First-principles data

1. rutile O2Sn (space group #136), Y substitutional on Sn, charge 0, spin 1/2, about Cs symmetry, nucleus: Sn with 6 O at 1.99 to 2.14 Å, 2.14 Å from the atom with the most spin: PBEsol on HSE06 geometries (remark: the isotropic part lacks core polarization) isotropic ¹¹⁹Sn hyperfine coupling a 130 MHz, axial ¹¹⁹Sn hyperfine coupling b (A∥ = a + 2b) 2.58 MHz